DFT results

intermediate local minimum on the PES of the gas-phase insertion MoOCl3 + SiF2 → MoO(SiClF2)Cl2, doublet, with both the old and the new bonds by ωB97M-V//ωB97X-D3(BJ) (remark: not checked against measurements) -> enthalpy at 298 K relative to the separated reactants -103.1 kJ/mol
tantalum (space group Im-3m), Mo solute substituting for Ta at the edge dislocation with Burgers vector 1/2⟨111⟩, Burgers vector 1/2⟨111⟩, line along ⟨112⟩, glide plane (110), one defect per 8.0 Å of line by r²SCAN on PBEsol geometries (remark: this method missed its lab check) -> binding energy to the dislocation (positive if they attract) 0.12 eV
hydroxylated monoclinic ZrO2(-111) surface (4.5 bridging OH/nm²), Si atom (bonded to H and 3 Cl, and to 2 O of the surface) of intact adsorbed SiHCl3, coverage 0.75 per nm² by PBEsol ΔSCF on r²SCAN+rVV10 geometries (remark: its lab check passed, but had no case like this; at best metastable, as a reacted form is lower; a bond of the surface opens) -> core-level Si 2p3/2 binding energy (from the vacuum level of the adsorbate-free surface, calibrated to one measured line) 106.65 eV
titanium diboride (space group P6/mmm), diffusion of interstitial gold by optB86b-vdW on r²SCAN geometries (remark: not checked against measurements) -> migration barrier (within the (001) plane) 2.71 eV, upper bound on the migration barrier (in all three dimensions) 3.27 eV, energy of the true interstitial above the lowest form, where it takes a host atom's site 2.31 eV, migration barrier as a true interstitial, never resting on a host atom's site 0.40 eV
amorphous mixed oxide of indium, gallium and zinc in the atomic proportions 1:4:1, O atom (bonded to 1 In, 2 Ga and 1 Zn; 3.32 Å from the defect) at an O vacancy holding one H (charge -1; as H on metal; the missing O was bonded to 1 In and 2 Ga; nearest metals In at 1.7 Å, Ga at 1.9 Å, Ga at 1.9 Å, Ga at 3.2 Å and Ga at 3.6 Å) by DFT (r2SCAN) (remark: not checked against measurements; a learned potential made the glass; metals trap two of the electrons, and in HSE06 such forms are almost never as stable as charge +1; without the cell's charged background, about 0.2 eV higher per unit of positive charge; with the core hole its sign may differ) -> initial-state O 1s binding-energy shift (relative to its element's mean in the defect-free film) 0.35 eV, initial-state O 1s binding-energy shift (relative to the same atom without the defect) -0.06 eV
Mo(110) with half a monolayer of O adsorbed at three-fold hollows in a (2×1) pattern, surface Mo atom (bonded to 2 O and 10 Mo, and to C of the adsorbate; 1.1 Å below the adsorbate-free surface's top heavy atom) beside the adsorbed product of the step InMe3 → InMe2* + Me*, coverage 0.89 per nm² by r²SCAN ΔSCF on r²SCAN+rVV10 geometries (remark: its lab check passed, but had no case like this; the product may have lower forms) -> core-level Mo 3d5/2 binding energy (from the Fermi level, calibrated to one measured line) 228.36 eV, core-level Mo 3d5/2 binding-energy shift (relative to the substrate's own line) 0.46 eV, initial-state part of the Mo 3d5/2 shift (relative to the substrate's own line) 0.57 eV, final-state (screening) part of the Mo 3d5/2 shift (relative to the substrate's own line) -0.11 eV
bare amorphous InGaZnO4, C atom (in C2H6N; bonded to 3 H and N; C-N 1.48 Å; one of 2 alike) of the adsorbed product of the step Hf(NMe2)3* → Hf(NMe2)2* + NMe2* (earlier: Hf(NMe2)4 dissociates at its bond to NMe2), coverage 0.86 per nm² by PBEsol ΔSCF on r²SCAN+rVV10 geometries (remark: not checked against measurements; one small patch, and a learned potential made the glass; the product may have lower forms) -> core-level C 1s binding-energy shift (relative to C bonded to 3 H and N in gaseous Hf(NMe2)4, a mean over 8 such atoms) 0.55 eV
OH⁻ attack, with N(CH3)4⁺ present, on the B-O bond of the BSG cluster BF2-OSi(OH)3 in water, 3 further explicit waters, etchant at 1 mol/L, its parts already together, associative path by r²SCAN-D4/SMD//B3LYP-D4 (remark: this method missed its lab check) -> Gibbs energy of the reactant complex relative to the separated reactants (25 °C) -33.2 kJ/mol, Gibbs energy of the first intermediate relative to the separated reactants (adduct, 25 °C) -115.5 kJ/mol, Gibbs energy of the second transition state relative to the separated reactants (3 H transfers, 25 °C) -35.5 kJ/mol, Gibbs energy of the second intermediate relative to the separated reactants (adduct, 25 °C) -33.1 kJ/mol, Gibbs energy of the third transition state relative to the separated reactants (B-O breaks, 25 °C) -29.9 kJ/mol, Gibbs energy of the product complex relative to the separated reactants (25 °C) -113.6 kJ/mol
amorphous SiO2 with 4.1 OH per nm², etch step (*O)SiF3 + HCl(g) + NH3(g) → *OH + NH3(g) + SiClF3(g) (HCl breaking the last Si-O back bond, with NH3 as the proton's relay; once the site has reacted with 2 HF), at the Si that starts bonded to F at 1.56, F at 1.57, F at 1.57 and O at 1.60 Å, whose 1.60 Å bond breaks, 1.45 nm² cell by HSE06-D3(BJ)//r²SCAN+rVV10 (remark: not checked against measurements; one patch of a glass that a learned potential made; one site of one small amorphous model; the surface is metastable, as it has a lower form) -> reaction energy (from the separated reactants to the separated products) 0.33 eV
a-In-Ga-O (cation ratio In:Ga = 2:1), Ga atom (bonded to 5 O; 3.53 Å from the defect) at an O vacancy (charge 0; the missing O was bonded to 2 In and 1 Ga; nearest metals In at 1.7 Å, Ga at 1.9 Å, In at 2.4 Å, In at 3.4 Å and In at 3.4 Å) by DFT (r2SCAN) (remark: such values missed their lab check; a learned potential made the glass; it may ionize in a larger cell) -> quadrupole coupling C_Q of ⁷¹Ga 14.4 MHz, field-gradient asymmetry η 0.49
reaction Al(N(CH3)2)3* → Al(N(CH3)2)2* + N(CH3)2* on Al-terminated θ-CuAl2(001) precovered with 2.2 hfac per nm², 1.83 nm² cell, hfac: hexafluoroacetylacetonate by harmonic transition-state theory on rev-vdW-DF2 (remark: this method missed its lab check on clean surfaces' barriers; the surface itself rearranges; the layer rearranges into a higher form than its reference, and a lower one may exist; the layer has a lower arrangement that the search missed; the search may have missed a lower arrangement of the layer; may be too fast, as any rise to the separated fragments isn't counted) -> log10 of the forward rate constant in s⁻¹ (200 °C) -5.2, log10 of the forward rate constant in s⁻¹ (300 °C) -2.1, log10 of the forward rate constant in s⁻¹ (400 °C) 0.0
a-Ga-Zn-O (cation ratio Ga:Zn = 1:5), O atom (of a hydroxyl; neighbours Zn at 2.01 Å (which has 4 O), Zn at 2.06 Å (4 O), Zn at 2.10 Å (4 O); H at 0.968 Å; 0.97 Å from the defect) at interstitial H (charge +1; as a hydroxyl; nearest metals Zn at 2.6 Å, Zn at 2.6 Å, Zn at 2.7 Å, Zn at 3.1 Å and Ga at 3.4 Å) by HSE06 on r²SCAN geometries (remark: such values missed their lab check; a learned potential made the glass; includes a lasting rearrangement of the glass) -> quadrupole coupling C_Q of ¹⁷O -6.46 MHz, field-gradient asymmetry η 0.22
rupture of the Si–N linkage upon H2F3⁻ attack on Si(NHSiH3)(NH2)2–NH2 (a molecular model of silicon nitride) in aqueous media, 3 further explicit waters, etchant at 1 mol/L, associative path by ωB97M-V/C-PCM//B3LYP-D4 (remark: this method missed its lab check) -> Gibbs energy of the reactant complex relative to the separated reactants (25 °C) 8.3 kJ/mol, Gibbs energy of the first transition state relative to the separated reactants (Si-F forms, 25 °C) 34.9 kJ/mol, Gibbs energy of the first intermediate relative to the separated reactants (adduct, 25 °C) -30.5 kJ/mol, Gibbs energy of the second intermediate relative to the separated reactants (adduct, 25 °C) -32.3 kJ/mol, Gibbs energy of the second transition state relative to the separated reactants (Si-N breaks and H transfer, 25 °C) -10.3 kJ/mol, Gibbs energy of the product complex relative to the separated reactants (25 °C) -86.9 kJ/mol
gas-phase formation of SiClF3 and BCl2F from SiF4 and BCl3 via ligand exchange by ωB97M-V//ωB97X-D3(BJ) (remark: not checked against measurements) -> reaction enthalpy at 298 K -8.0 kJ/mol, Gibbs energy of reaction at 100 °C and 1 bar -16.0 kJ/mol, Gibbs energy of reaction at 200 °C and 1 bar -18.1 kJ/mol, Gibbs energy of reaction at 300 °C and 1 bar -20.3 kJ/mol, Gibbs energy of reaction at 400 °C and 1 bar -22.4 kJ/mol
single S atom on free-standing h-BN (monolayer), four-atom vacancy of one N and its three neighbours, 6 rim atoms → O by rev-vdW-DF2 on r²SCAN+rVV10 geometries (remark: r2SCAN+rVV10 missed the one such barrier measured; a lower path may be missing; partly strain, at r2SCAN+rVV10's lattice constant) -> energy relative to the free atom (at the transition state for passing through) 0.67 eV, energy relative to an adatom on the pristine sheet (at the transition state for passing through) 1.64 eV
decomposition of adsorbed CCHCHCC to adsorbed CHCC and adsorbed CHC on the Cu(111) surface by rev-vdW-DF2 (remark: this method missed its lab check) -> activation barrier from the adsorbed reactant 2.01 eV
V_O + S near the interface of a-Al2O3 on a-InGaZnO4, 0.2 Å into the amorphous InGaZnO4 from interface 1 by hybrid DFT (HSE06) (remark: one site in one model; shallow levels aren't counted; the passivant doesn't stay bonded at the defect; the defect moves or rebonds away from this site; includes a wider rearrangement of the stack; a more oxidized form may be more stable; its depth differs with its charge) -> stable charge with the Fermi level at the VBM of amorphous InGaZnO4 6 e
originally adsorbate-free (111) facet of bixbyite Y2O3 after an uptake of 4.6 HBr per nm², removal of one surface atom as YBr3(g), 1.94 nm² cell by rev-vdW-DF2//r²SCAN+rVV10 (remark: not checked against measurements; a rebuilt layer, which a real surface needn't reach; an upper bound) -> removal energy (at the easiest site found, with any ligands taken from the surface) 6.20 eV
splitting of the silicon–nitrogen bond of SiF2-NH in the SiF2NH(SiH2NH)3 ring, a molecular model of silicon nitride, on reaction with OH⁻ in water, 3 further explicit waters, etchant at 1 mol/L, associative path by ωB97M-V/SMD//B3LYP-D4 (remark: this method missed its lab check) -> Gibbs energy of the reactant complex relative to the separated reactants (25 °C) 28.3 kJ/mol, Gibbs energy of the first transition state relative to the separated reactants (Si-O forms, 25 °C) 42.3 kJ/mol, Gibbs energy of the first intermediate relative to the separated reactants (adduct, 25 °C) 30.9 kJ/mol, Gibbs energy of the second intermediate relative to the separated reactants (adduct, 25 °C) -46.8 kJ/mol, Gibbs energy of the third intermediate relative to the separated reactants (adduct, 25 °C) 9.0 kJ/mol, Gibbs energy of the fourth transition state relative to the separated reactants (Si-N breaks and H transfer, 25 °C) 13.6 kJ/mol
wurtzite ZnO (space group P63mc), Re on Zn's site, net spin 1 μB at charge +4 and 2 μB at charge +3 by DFT (r2SCAN) (remark: an unsure charge correction; one charge would lose its carrier to a band; such values missed their lab check) -> effective phonon energy (charge +4, along the +4/+3 configuration coordinate) 24 meV, relaxation energy (charge +3, from the geometry of charge +4) 0.87 eV, Huang Rhys factor (charge +3, from the geometry of charge +4) 28, effective phonon energy (charge +3, along the +4/+3 configuration coordinate) 26 meV, emission width at 0 K (electron capture at charge +4) 0.42 eV
C_O with added F near the a-HfO2/a-In2O3 interface, 6.4 Å into the amorphous In2O3 from interface 1 by hybrid DFT (HSE06) (remark: one site in one model; shallow levels aren't counted; includes a wider rearrangement of the stack; its depth differs with its charge) -> stable charge across the gap of amorphous In2O3 5 e
a bilayer of ZrSSe (Se-Zr-S from the bottom) on SnS2 in AbC BcA stacking, sites lettered from the bottom, anions in capitals, strained to a common lattice by rev-vdW-DF2 (remark: not checked against measurements) -> valence band maximum relative to the vacuum above -5.939 eV, conduction band minimum relative to the vacuum above -5.467 eV
V_O + S near the interface of a-La2O3 on a-SiO2, 1.8 Å into the amorphous La2O3 from interface 1 by hybrid DFT (HSE06) (remark: one site in one model; the defect moves or rebonds away from this site; its depth differs with its charge) -> net spin moment (charge state +2) 0.00 μB, length of the S atom's shortest bond, to O (charge state +2) 1.701 Å, intrinsic atomic orbital (IAO) charge of the S atom (charge state +2) -0.01 e
WCl6* + BH2* → WCl5* + BH2Cl* on W(110) by r²SCAN+rVV10//rev-vdW-DF2 (remark: the same calculation in rev-vdW-DF2 missed its lab check; only an estimate, as no saddle converged; further bonds break past the saddle) -> activation barrier from the separately adsorbed reactants 0.02 eV
bare Re(0001) surface, ordered monolayer of the phosphonic acid C12H27O3P (R-PO(OH)2 → RPO3H* + ½ H2, R = dodecyl), 5.08 molecules per nm², 1 per cell by rev-vdW-DF2 (remark: this kind of calculation missed its lab check; such changes were mostly too negative) -> change in work function on coating -2.74 eV
Se-doped BP (F-43m, 6.25% of P sites substituted, 2.7×10²¹ cm⁻³), periodic array of neutral dopants, at the undoped r2SCAN lattice, no spin-orbit coupling by TASK on r²SCAN geometries (remark: not checked against measurements) -> Fermi level above the conduction band edge (undoped host with as many electrons in rigid bands) 0.496 eV, density of states at the Fermi level (undoped host with as many electrons in rigid bands) 8.7e+21 per eV per cm³
the reaction Ir(acac)* + O* → Ir(CH3C(O)CHC(CH2)O)* + OH* on Ir(100), acac: acetylacetonate by optB88-vdW//rev-vdW-DF2 (remark: the same calculation in rev-vdW-DF2 missed its lab check) -> activation barrier from the separately adsorbed reactants 0.95 eV
stibnite Sb2S3 (space group Pnma), interstitial Si, with the pure elements as reservoirs by r²SCAN+rVV10 with HSE06 band edges (remark: a lower state may be missing; not checked against measurements) -> formation energy with Fermi level in mid gap -0.23 eV, most stable charge with Fermi level in mid gap 2 e
a-Ga-Zn-O (cation ratio Ga:Zn = 5:1), metal with a share of the trapped electrons at an O vacancy holding one H (charge -1; with two electrons trapped on metals) by LAK on r²SCAN geometries (remark: such values missed their lab check; a learned potential made the glass; some sites include a lasting rearrangement of the glass) -> size of the quadrupole coupling C_Q of ⁷¹Ga (mean over the 5 sites where it's bonded to 4 O) 21.3 MHz
C-for-O substitution with extra F near the interface of a-SiO2 capping a-InGaZnO4 (model 2), 3.7 Å into the amorphous InGaZnO4 from interface 1 by DFT (r2SCAN) (remark: one site in one model; shallow levels aren't counted; includes a wider rearrangement of the stack) -> stable charge across the gap of amorphous InGaZnO4 5 e
N2 adsorbed on Ru(0001) precovered with 9.8 CO per nm², 1.02 nm² cell by rev-vdW-DF2 -> shortest bond from adsorbate N to surface Ru 2.05 Å, N-N bond length within the adsorbate 1.11 Å
bare GaN(10-10), ordered monolayer of the phosphonic acid C4H11O3P (R-PO(OH)2 → RPO3H* + H*, R = butyl, H* on a surface anion), 3.04 molecules per nm², 1 per cell by BEEF-vdW on rev-vdW-DF2 geometries (remark: not checked against measurements; protons moved, so the layer isn't quite the equation's product) -> reaction energy per molecule (from the uncoated surface and the gas, negative if favourable) -5.05 eV